With DD-r2SCAN, we obtain for a Si vacancy in orthorhombic Si$_{2}$N$_{2}$O (disilicon dinitride oxide) (space group Cmc2$_{1}$) (net spin 0 μB at charge -2 and 1 μB at charge -3, in a metastable form at charge -3) a transition level above valence band (-2/-3) of 4.60 eV and a transition level below conduction band (-2/-3) of 3.45 eV. With RPBE on r2SCAN geometries, we obtain for the carbon recoil atom in cubic C (carbon) (space group Fd$\bar{3}$m) (bonded to 4 C, 184-atom cell at 0 K, kicked about 3° off [110], 37° from pointing at a bonded neighbour, on a line that passes 0.1 Å from the C atom 2.5 Å ahead, one trajectory after a recoil of 61.6 eV) (remark: not checked against measurements) a potential energy over the perfect crystal's (at the trajectory's highest frame) of 50.73 eV. With PBEsol on HSE06 geometries, we obtain for Al on Si's site next to interstitial Cu in α-quartz SiO2 (space group P3221) (charge +1, spin 1/2, about C1 symmetry, nucleus: O with 2 Si at 1.63 to 1.66 Å, 2.4 Å from the atom with the most spin) an isotropic ¹⁷O hyperfine coupling a of -9.53 MHz, an axial ¹⁷O hyperfine coupling b (A∥ = a + 2b) of -5.02 MHz, a quadrupole coupling eQVzz/h of ¹⁷O of -4.59 MHz and a net spin on the atom (in its Voronoi cell) of 0.027 electrons. With r2SCAN with HSE06 band edges, we obtain for Ru incorporated on the Y sublattice in trigonal yttrium oxyfluoride (remark: less sure for a partly filled d or f shell; the host's gap may be too narrow) a transition level above valence band (+3/+2) of 1.14 eV, a transition level below conduction band (+3/+2) of 5.50 eV, a transition level above valence band (+2/+1) of 2.03 eV, a transition level below conduction band (+2/+1) of 4.61 eV, a transition level above valence band (+1/0) of 2.95 eV and a transition level below conduction band (+1/0) of 3.69 eV. Calculations on RuH$_{2}$(PF$_{3}$)$_{2}$ surface species on a RuAl(100) slab with aluminum termination with rev-vdW-DF2 (remark: this method missed its lab check; some starts fell apart, so it may be short-lived) yield a formation energy (against Ru(s), HF(g), PH3(g) and H2(g)) of -6.82 eV. With ωB97M-V//r2SCAN+rVV10, we obtain for AlMe2Cl adsorbed on bare anatase TiO2(001) (coverage 0.78 per nm², intact) (remark: not checked against measurements; the real surface's reconstruction is left out; at best metastable, as a reacted form is lower in r2SCAN+rVV10) an adsorption energy (against half a free [AlMe2Cl]2 molecule) of -2.42 eV. With optB88-vdW//PBE0-D3(BJ), we obtain for the gas-phase reaction AlBr2I → AlBr2 + I (remark: not checked against measurements) a reaction enthalpy at 298 K of 304.3 kJ/mol. Calculations on SiMe2(NMe2)2 adsorbed on TiN(111), with a full layer of O in the places of the next N (coverage 1.08 per nm², intact) with r2SCAN+rVV10 (remark: not checked against measurements; an idealized termination; a bond of the surface opens) yield an adsorption energy (negative if bound) of -1.53 eV. Calculations on the gas-phase dissociative electron attachment e⁻ + AlBr3(thf) → AlBr2(thf)⁻ + Br (thf: tetrahydrofuran) with B2GP-PLYP-D3(BJ)//ωB97X-D3(BJ) (remark: not checked against measurements) yield a thermochemical threshold energy at 0 K of 3.12 eV. With rev-vdW-DF2, we obtain for the reaction AlH2* → AlH* + H* on Al/Sc-terminated Al3Sc(111) (remark: this method missed its lab check) an activation barrier from the adsorbed reactant of 0.48 eV. Calculations on Pd incorporated on the Si sublattice in β-silicon nitride (space group P6$_{3}$/m) (net spin 2 μB at charge 0 and 3 μB at charge -1) with hybrid DFT (HSE06) (remark: the spin is unsure; a lower electronic state was found; such energies were too low in their lab check) yield a vertical emission energy if radiative (electron capture at charge 0) of 3.53 eV, a vertical photoionization energy (electron release from charge -1) of 4.97 eV, a vertical emission energy if radiative (hole capture at charge -1) of 0.80 eV and a vertical photoionization energy (hole release from charge 0) of 2.24 eV. With scalar-relativistic r2SCAN, we obtain for the isolated neutral N–Zn diatomic system (lowest electronic state found, the interaction energy over the bare nuclei's repulsion) (remark: not checked against measurements) a screening function (1.5 Å apart) of 0.000719, a screening function (1.6 Å apart) of 0.000342, a screening function (1.8 Å apart) of -0.000180 and a screening function (2 Å apart) of -0.000319.